{"compound": "dissociation of adsorbed CH2CHCCH into adsorbed CH2CHCC and H on Ru(10-15)", "method": "harmonic transition-state theory on r2SCAN+rVV10//rev-vdW-DF2", "remark": "the same calculation in rev-vdW-DF2 missed its lab check on barriers", "log10 of the rate constant of the forward reaction in s⁻¹ at 200 °C": 12.0, "log10 of the rate constant of the forward reaction in s⁻¹ at 300 °C": 12.2, "log10 of the rate constant of the forward reaction in s⁻¹ at 400 °C": 12.4, "log10 kb (s⁻¹ per site, unit coverages) at 300 °C": 6.6, "log₁₀ of the surface reaction probability per collision from the gas phase at 300 °C": 0.0}
{"compound": "dissociation of adsorbed MoF2 into adsorbed MoF and F on Mo(110)", "method": "harmonic transition-state theory on RPBE//rev-vdW-DF2", "log10 of the rate constant of the forward reaction in s⁻¹ at 200 °C": 5.5, "log10 of the rate constant of the forward reaction in s⁻¹ at 300 °C": 6.9, "log10 of the rate constant of the forward reaction in s⁻¹ at 400 °C": 8.0, "log10 kb (s⁻¹ per site, unit coverages) at 300 °C": 7.1}
{"compound": "NO* → N* + O* on Rh(211)", "method": "harmonic transition-state theory on r2SCAN+rVV10//rev-vdW-DF2", "remark": "the same calculation in rev-vdW-DF2 missed its lab check on barriers; the slab's lower magnetic state isn't used", "log10 of the rate constant of the forward reaction in s⁻¹ at 200 °C": 7.6, "log10 of the rate constant of the forward reaction in s⁻¹ at 300 °C": 8.3, "log10 of the rate constant of the forward reaction in s⁻¹ at 400 °C": 8.9, "log10 kb (s⁻¹ per site, unit coverages) at 300 °C": -1.7}